r²SCAN run on AlHF2 (Ima2) finished: cell volume per atom = 11 Å3/atom
HSE06 run on orthorhombic SrAcCuSe₃ (Cmcm) finished: cell volume per atom = 28 Å3/atom